At the PET-OMat-S (machine-learned potential) level, ordered Ta₇Si₀.₅Ge₀.₅ in Cmmm shows a volume of 17.8 Å³ per atom.

According to PBEsol, Rh₃Cr (0001) in P6₃/mmc (4.2 Å thick layer) (remark: doubtful) has a net magnetic moment of 0.36 μB per atom.

At the LDA level, Mn substituting for Mg (site 2 of 4) in Mg6CuGa in Amm2 (1 in 24) shows a density of states within about 0.4 eV of the Fermi level of 0.375 states/eV per atom, a spin polarisation near the Fermi level of -12.15 %, a net spin moment of the cell of 3.356 μB and a largest spin moment on one atom of 3.555 μB.

At the r²SCAN level, Ni₄PtFeMn₄ in P4mm shows a net magnetic moment of 2.20 μB per atom.

According to HSE06, a slab cut parallel to the (100) plane of RhFe₅ (approx. thickness 13 Å, Os instead of the outermost Fe) has a density of states within about 0.2 eV of the Fermi level of 0.460 states/eV per atom, a spin polarisation near the Fermi level of -12.99 % and a largest spin moment on one atom of 3.157 μB.

According to WC, PdScY in Pnma has a density of states within about 0.4 eV of the Fermi level of 1.095 states/eV per atom.

At the PBEsol level, Ti2Co2NiSi4 in P-3m1 shows a volume of 13.6 Å³ per atom.

At the r²SCAN level, a neutral Cd interstitial in Cd5S2Se3 in I-4m2 (30-atom cell, from the pure elements) shows a formation energy of 2.38 eV.

At the r²SCAN level, a Fe substitutional on In (Fe_{In}) (6-fold site) in In₃Pt₂ in P3̄m1 (16.7% Fe-doped) shows a lattice constant a of 4.462 Å, a lattice constant c of 5.610 Å, a mean distance from the doped site to its 6 nearest neighbours of 2.703 Å and a change in volume per atom of -3.801 %.

At the rVV10 level, a Sb substitutional on Te (Sb_{Te}) (site 2 of 5) in Mo₃WSe₃Te₅ in P1 (1 in every 10 substituted) (remark: doubtful: it relaxed to a cell whose proportions differ from the given one's by over 8%) shows a substitution energy of 0.98 eV.

According to WC, a neutral Pd-site vacancy (V_{Pd}) (site 4 of 4) in Pd₄TiZrHfAs₄ in P1 (33-atom cell, μi = μi(pure element)) (remark: doubtful: it includes the strain energy of another functional's geometry) has a formation energy of 1.11 eV.

At the rev-vdW-DF2 level, BiAlO₄ (100) in Cmmm (13.0 Å thick layer) shows a work function of 7.30 eV.

At the r²SCAN level, Ga₃Al₃Cu₂La₂ in C2 shows a formation energy of -0.60 eV per atom.

According to HSE06, SnHfS₃Se (110) in Imm2 (10.4 Å thick layer) has a theoretical smallest direct gap of 1.721 eV.

At the r2SCAN+rVV10 level, NiMnN₂ (110) in I4̄2d (9.0 Å thick layer) shows a work function of 5.08 eV.

At the r²SCAN level, a neutral Ga-site vacancy (V_{Ga}) (site 5 of 5) in Ga₅InPSb₅ in P3m1 (36-atom cell, μi = μi(pure element)) shows a formation energy of 2.27 eV.

At the PBEsol level, Bi₂IrSc₄ (101) in I4/mcm (12.3 Å thick layer) shows a theoretical band gap of 0.00 eV.

At the PET-OMAD-S+D3(BJ) (machine-learned potential) level, Al₂NP (110) in Pmc2₁ (12.0 Å thick layer) shows a surface energy of 1.29 J/m².

At the optPBE-vdW level, a neutral Ca-site vacancy (V_{Ca}) in Au₂Mg₂Ca in P4/mmm (30-atom cell, μi = μi(pure element)) (remark: doubtful: it includes the strain energy of another functional's geometry) shows a formation energy of 2.76 eV.

According to rev-vdW-DF2, SnHf₂ (001) in I4/mmm (14.4 Å thick layer) has a work function of 4.09 eV.

According to LDA, a Sn substitutional on As (Sn_{As}) (site 2 of 2) in ordered InAs₀.₇₅Sb₀.₂₅ in I4̄2m (1 in every 12 substituted) (remark: doubtful) has a net spin moment of the cell of 0.105 μB and a largest spin moment on one atom of 0.012 μB.

According to HSEsol, the (010) surface of Zr3B4 in Immm (8.8 Å film) has a work function of 4.17 eV.

According to AM05, an O substitutional on F (O_{F}) in GaSrNaF₆ in P312 (16.7% O-doped) (remark: doubtful) has a theoretical widest gap near the Fermi level of 4.267 eV.

At the HSE12s level, the (311) surface of BaBi3 in Pm-3m (6.1 Å film) shows a work function of 3.45 eV.